| crystal | space group | case | theory | remark | result |
|---|---|---|---|---|---|
| cubic ScAl | Pm-3m, #221 | dissolved Co, rich limits from the elemental reference phases or the onset of spontaneous vacancy formation, neglecting secondary compound phases | PBEsol on r2SCAN geometries | the same calculation in r2SCAN missed its lab check; this route is in doubt | equilibrium E_a for Al-vacancy-assisted diffusion from the ground-state site, Sc-rich 2.96 eV; equilibrium activation energy for diffusion by the Al vacancy mechanism, relative to its most stable site (Al-rich limit) 4.34 eV |
| trigonal Ni2Al3 | P-3m1, #164 | dissolved Pt, rich limits from the elemental reference phases or the onset of spontaneous vacancy formation, neglecting secondary compound phases | RPBE on r2SCAN geometries | the same calculation in r2SCAN missed its lab check; this route is in doubt | equilibrium E_a for Al-vacancy-assisted diffusion from the ground-state site, Ni-rich 2.88 eV; equilibrium activation energy for diffusion by the Al vacancy mechanism, relative to its most stable site (Al-rich limit) 6.35 eV |